Calculated properties

MgSnN2 (Pna21), Al on Sn's site, in equilibrium with the phases into which the crystal would decompose; r2SCAN with HSE06 band edges (remark: further charges may be stable); formation energy in the 0 charge state with the Fermi level at the valence band maximum: 1.93 eV; formation energy in the -1 charge state with the Fermi level at the valence band maximum: 2.60 eV